Within r2SCAN+rVV10, HfF₄·3H₂O (P2₁/c, #14) is found to have a field gradient Vzz (Hf) of 17.3 ×10²¹ V/m², a field gradient's asymmetry (Hf) of 0.86, a quadrupole coupling size (Hf) of 1411 MHz and a highest NQR line (Hf) of 278 MHz.
Within r²SCAN, AgHf₄S₈ (R3̄m, #166) is found to have a field gradient Vzz (Ag) of -1.78 ×10²¹ V/m² and a field gradient's asymmetry (Ag) of 0.00.
SrSbO₂Te (Cmcm, #63) was studied in r²SCAN, where its field gradient Vzz (Te) equals -44.8 ×10²¹ V/m² and its field gradient's asymmetry (Te) equals 0.13.
FrFeTe2 (Immm) was studied in r2SCAN+rVV10, where its field gradient Vzz (Fr) equals 13.9 ×10²¹ V/m², its field gradient's asymmetry (Fr) equals 0.16, its field gradient Vzz (Fe) equals -0.88 ×10²¹ V/m² and its field gradient's asymmetry (Fe) equals 0.10.
Rb₅GdO₄ (Pmmn, #59) was studied in r2SCAN+rVV10, where its field gradient Vzz (Gd) equals 9.91 ×10²¹ V/m², its field gradient's asymmetry (Gd) equals 0.37, its quadrupole coupling size (Gd) equals 304 MHz and its highest NQR line (Gd) equals 156 MHz.
Within r²SCAN, Mo₆AlSn (Pm3̄, #200) is found to have a field gradient Vzz (Mo) of 5.42 ×10²¹ V/m², a field gradient's asymmetry (Mo) of 0.67, a quadrupole coupling size (Mo) of 2.88 MHz, a highest NQR line (Mo) of 0.805 MHz, a field gradient Vzz (Al) of 0.00 ×10²¹ V/m² and a field gradient Vzz (Sn) of 0.00 ×10²¹ V/m².
Within r²SCAN, Cu₂HgO (I4₁/amd, #141) is found to have a field gradient Vzz (Cu) of -7.67 ×10²¹ V/m², a field gradient's asymmetry (Cu) of 0.10, a quadrupole coupling size (Cu) of 40.8 MHz, a highest NQR line (Cu) of 20.4 MHz, a field gradient Vzz (O) of 4.35 ×10²¹ V/m² and a field gradient's asymmetry (O) of 0.00.
NaW₂O₂Br₆ (Imm2, #44) was studied in r2SCAN+U+rVV10, where its field gradient Vzz (Na) equals -0.08 ×10²¹ V/m², its field gradient's asymmetry (Na) equals 0.87, its quadrupole coupling size (Na) equals 0.213 MHz and its highest NQR line (Na) equals 0.119 MHz.
Within r2SCAN+rVV10, LaFeB (P4/nmm, #129) is found to have a field gradient Vzz (La) of -19.8 ×10²¹ V/m², a field gradient's asymmetry (La) of 0.00, a quadrupole coupling size (La) of 98.7 MHz, a highest NQR line (La) of 21.1 MHz, a field gradient Vzz (Fe) of 0.43 ×10²¹ V/m² and a field gradient's asymmetry (Fe) of 0.00.
CaCrFeP₂ (I4̄m2, #119) was studied in r²SCAN, where its field gradient Vzz (Ca) equals -1.19 ×10²¹ V/m², its field gradient's asymmetry (Ca) equals 0.00, its quadrupole coupling size (Ca) equals 1.17 MHz, its highest NQR line (Ca) equals 0.251 MHz, its field gradient Vzz (Cr) equals 2.92 ×10²¹ V/m² and its field gradient's asymmetry (Cr) equals 0.00.
NaLi3NiTeO6 (C2) was studied in r2SCAN+U, where its field gradient Vzz (Na) equals 0.70 ×10²¹ V/m², its field gradient's asymmetry (Na) equals 0.46, its quadrupole coupling size (Na) equals 1.76 MHz, its highest NQR line (Na) equals 0.912 MHz, its field gradient Vzz (Ni) equals 1.09 ×10²¹ V/m² and its field gradient's asymmetry (Ni) equals 0.32.
PdSbO₄ (I4₁md, #109) was studied in r²SCAN, where its field gradient Vzz (Sb) equals 6.70 ×10²¹ V/m², its field gradient's asymmetry (Sb) equals 0.83, its quadrupole coupling size (Sb) equals 88.0 MHz and its highest NQR line (Sb) equals 23.9 MHz.
Ti₈VGa₂ (Immm, #71) was studied in r²SCAN, where its field gradient Vzz (V) equals -7.58 ×10²¹ V/m², its field gradient's asymmetry (V) equals 0.37, its quadrupole coupling size (V) equals 9.53 MHz, its highest NQR line (V) equals 2.01 MHz, its field gradient Vzz (Ga) equals 2.48 ×10²¹ V/m² and its field gradient's asymmetry (Ga) equals 0.79.
Mg6Ga5N (R-3c) was studied in r²SCAN, where its field gradient Vzz (Mg) equals -1.31 ×10²¹ V/m², its field gradient's asymmetry (Mg) equals 0.32, its quadrupole coupling size (Mg) equals 6.30 MHz, its highest NQR line (Mg) equals 1.85 MHz, its field gradient Vzz (N) equals 0.28 ×10²¹ V/m² and its field gradient's asymmetry (N) equals 0.00.
Within r²SCAN, Na3Y2AcS6 (C2/m) is found to have a field gradient Vzz (Y) of 1.27 ×10²¹ V/m², a field gradient's asymmetry (Y) of 0.28, a field gradient Vzz (Ac) of 16.2 ×10²¹ V/m² and a field gradient's asymmetry (Ac) of 0.14.
Ti2Ni2IrPdAl2 (P-4m2) was studied in r²SCAN, where its field gradient Vzz (Ti) equals -1.39 ×10²¹ V/m², its field gradient's asymmetry (Ti) equals 0.96, its quadrupole coupling size (Ti) equals 8.29 MHz, its highest NQR line (Ti) equals 1.60 MHz, its field gradient Vzz (Pd) equals -0.54 ×10²¹ V/m² and its field gradient's asymmetry (Pd) equals 0.54.
Cu2HfTeSeS (C2/m) was studied in r²SCAN, where its field gradient Vzz (Hf) equals 11.6 ×10²¹ V/m², its field gradient's asymmetry (Hf) equals 0.44, its quadrupole coupling size (Hf) equals 948 MHz, its highest NQR line (Hf) equals 199 MHz, its field gradient Vzz (Te) equals -10.9 ×10²¹ V/m² and its field gradient's asymmetry (Te) equals 0.48.
Within r2SCAN+rVV10, GaIrS3 (P21/m) is found to have a field gradient Vzz (Ga) of 11.1 ×10²¹ V/m², a field gradient's asymmetry (Ga) of 0.68, a quadrupole coupling size (Ga) of 45.8 MHz and a highest NQR line (Ga) of 24.6 MHz.
Within r²SCAN, LaCuGaAl₂ (Imm2, #44) is found to have a field gradient Vzz (La) of 6.05 ×10²¹ V/m², a field gradient's asymmetry (La) of 0.07, a quadrupole coupling size (La) of 30.2 MHz, a highest NQR line (La) of 6.46 MHz, a field gradient Vzz (Cu) of -0.28 ×10²¹ V/m² and a field gradient's asymmetry (Cu) of 0.36.
CuC3N7H4 (P-1) was studied in r2SCAN+rVV10, where its field gradient Vzz (Cu) equals 13.6 ×10²¹ V/m², its field gradient's asymmetry (Cu) equals 0.58, its quadrupole coupling size (Cu) equals 72.4 MHz and its highest NQR line (Cu) equals 38.2 MHz.
Within r²SCAN, Hf₂In₅ (P4/mbm, #127) is found to have a field gradient Vzz (Hf) of -16.8 ×10²¹ V/m², a field gradient's asymmetry (Hf) of 0.51, a quadrupole coupling size (Hf) of 1366 MHz and a highest NQR line (Hf) of 285 MHz.
Within r²SCAN, Ti₄Pd (I4/mmm, #139) is found to have a field gradient Vzz (Pd) of -10.3 ×10²¹ V/m², a field gradient's asymmetry (Pd) of 0.18, a quadrupole coupling size (Pd) of 164 MHz and a highest NQR line (Pd) of 48.9 MHz.
Within r2SCAN+rVV10, Ba₂FeSbS₅ (Pnma, #62) is found to have a field gradient Vzz (Ba) of -2.04 ×10²¹ V/m², a field gradient's asymmetry (Ba) of 0.82, a quadrupole coupling size (Ba) of 11.6 MHz, a highest NQR line (Ba) of 6.44 MHz, a field gradient Vzz (Fe) of 3.63 ×10²¹ V/m² and a field gradient's asymmetry (Fe) of 0.84.
NbVCP (P6₃mc, #186) was studied in r²SCAN, where its field gradient Vzz (Nb) equals 1.27 ×10²¹ V/m², its field gradient's asymmetry (Nb) equals 0.00, its quadrupole coupling size (Nb) equals 9.82 MHz, its highest NQR line (Nb) equals 1.64 MHz, its field gradient Vzz (V) equals 0.27 ×10²¹ V/m² and its field gradient's asymmetry (V) equals 0.00.